DFT results

HfGeBr6 (C2/m); r2SCAN+rVV10 shifted to the HSE06 gap; RI at 589 nm (along b): 2.21; n (λ = 589 nm, E at 32° to c): 2.49; principal refractive index at 589 nm (50° from a): 2.54
K2ZnSnO4 (I-4); r2SCAN shifted to the HSE06 gap; ordinary-ray index of refraction at a wavelength of 589 nm: 1.81; refractive index n in the crystallographic c direction at λ = 589 nm: 1.78
CsTl2LaBr6 (R3); r2SCAN shifted to the HSE06 gap with spin–orbit coupling; ordinary-ray index of refraction at a wavelength of 589 nm: 1.90; refractive index n in the crystallographic c direction at λ = 589 nm: 1.87
RbSnPS4 (P21/m); r2SCAN+rVV10 shifted to the HSE06 gap; n(589 nm) nearly ⊥ ab: 2.50; RI at 589 nm (along b): 2.67; principal refractive index at 589 nm (9° from a): 2.74
MgAlF5·2H2O (Imma); r2SCAN shifted to the HSE06 gap; index of refraction for a-polarized light (589 nm): 1.41; RI at 589 nm (along b): 1.37; refractive index n in the crystallographic c direction at λ = 589 nm: 1.39
La3CF5 (C2/c); r2SCAN shifted to the HSE06 gap; principal refractive index at 589 nm (22° from a): 2.14; RI at 589 nm (along b): 2.18; n (λ = 589 nm, E at 48° to c): 2.22
Rb2SmHoSe4 (P2/m); r2SCAN+rVV10 shifted to the HSE06 gap; refractive index at 589 nm normal to the ab plane: 2.32; RI at 589 nm (along b): 2.48; index of refraction for a-polarized light (589 nm): 2.48
Cs2AmO2F4 (C2/m); r2SCAN shifted to the HSE06 gap; n (λ = 589 nm, E at 40° to c): 1.56; RI at 589 nm (along b): 1.59; principal refractive index at 589 nm (40° from a): 1.81
TlCl2 (I41/a); r2SCAN+rVV10 shifted to the HSE06 gap; ordinary-ray index of refraction at a wavelength of 589 nm: 2.07; refractive index n in the crystallographic c direction at λ = 589 nm: 2.06
Rb3LaEr2Te6 (C2/m); r2SCAN+rVV10 shifted to the HSE06 gap; refractive index at 589 nm normal to the ab plane: 2.54; RI at 589 nm (along b): 2.80; index of refraction for a-polarized light (589 nm): 2.80
BaAg2ZnF6 (P21/c); r2SCAN shifted to the HSE06 gap; n (λ = 589 nm, E at 18° to c): 1.62; principal refractive index at 589 nm (17° from a): 1.63; RI at 589 nm (along b): 1.64
RbKZrF6 (P-31c); r2SCAN shifted to the HSE06 gap; ordinary-ray index of refraction at a wavelength of 589 nm: 1.40; refractive index n in the crystallographic c direction at λ = 589 nm: 1.39
AcCoNbO6 (C2); r2SCAN+U shifted to the HSE06 gap; n (λ = 589 nm, E at 19° to c): 2.28; principal refractive index at 589 nm (19° from a): 2.43; RI at 589 nm (along b): 2.47
C15H17NO2 (P-1); r2SCAN+rVV10 shifted to the HSE06 gap; n (λ = 589 nm, E at 46° to c): 1.70; principal refractive index at 589 nm (29° from a): 1.77; RI at 589 nm (vibration direction 35° from b): 1.98
BaO2 (C2/c); r2SCAN shifted to the HSE06 gap; principal refractive index at 589 nm (38° from a): 1.83; n (λ = 589 nm, E at 50° to c): 1.89; RI at 589 nm (along b): 1.91; vs measured: BaO2 (I4/mmm): refractive index 1.775 (at 589 nm, middle principal value)
CaMgB2O5 (P21/c); r2SCAN shifted to the HSE06 gap; RI at 589 nm (along b): 1.65; n (λ = 589 nm, E at 18° to c): 1.67; principal refractive index at 589 nm (30° from a): 1.69
FrOCN (Ima2); r2SCAN shifted to the HSE06 gap; index of refraction for a-polarized light (589 nm): 1.55; RI at 589 nm (along b): 1.69; refractive index n in the crystallographic c direction at λ = 589 nm: 1.70
NiFe(PO4)2 (R3); r2SCAN+U shifted to the HSE06 gap; ordinary-ray index of refraction at a wavelength of 589 nm: 1.33; refractive index n in the crystallographic c direction at λ = 589 nm: 1.62
CsCaInO3 (Cmcm); r2SCAN shifted to the HSE06 gap; index of refraction for a-polarized light (589 nm): 1.88; RI at 589 nm (along b): 1.90; refractive index n in the crystallographic c direction at λ = 589 nm: 1.89
kingite (Al3(PO4)2F3·7H2O); r2SCAN+rVV10 shifted to the HSE06 gap; principal refractive index at 589 nm (35° from a): 1.51; n (λ = 589 nm, E at 42° to c): 1.51; RI at 589 nm (vibration direction 13° from b): 1.52
UNpBr6 (C2/m); r2SCAN+rVV10 shifted to the HSE06 gap; RI at 589 nm (along b): 1.89; principal refractive index at 589 nm (23° from a): 2.01; n (λ = 589 nm, E at 40° to c): 2.03
Cs(NH3)2NH2 (C2221); r2SCAN+rVV10 shifted to the HSE06 gap; index of refraction for a-polarized light (589 nm): 1.59; RI at 589 nm (along b): 1.66; refractive index n in the crystallographic c direction at λ = 589 nm: 1.58
C4H8N10O6 (P-1); r2SCAN+rVV10 shifted to the HSE06 gap; RI at 589 nm (vibration direction 27° from b): 1.66; principal refractive index at 589 nm (32° from a): 1.97; n (λ = 589 nm, E at 20° to c): 2.06
Rb2NbO3F (I4mm); r2SCAN shifted to the HSE06 gap; ordinary-ray index of refraction at a wavelength of 589 nm: 1.96; refractive index n in the crystallographic c direction at λ = 589 nm: 1.84